DFT results

| Compound | Space group | Case | Functional | Remark | Calculated energy gap [eV] |
|---|---|---|---|---|---|
| tetragonal magnesium boron nitride (Mg<sub>3</sub>BN<sub>3</sub>) | P4/mmm, no. 123 | at 16 GPa | GGA-PBEsol | doubtful: the gap is so narrow that the bands may be crossed or inverted | 0.07 |
| Be3CdTe4 | P-43m | - | r²SCAN | - | 2.26 |
| rhombohedral PdPbF<sub>6</sub> | R-3m, no. 166 | - | GW (G₀W₀@r2SCAN) | - | 4.28 |
| monoclinic CaY<sub>3</sub>Pt<sub>4</sub>Zn<sub>2</sub> | C2, no. 5 | on the lattice of CaY3Pt4Cd2 | GGA-PBEsol | - | 0.00 |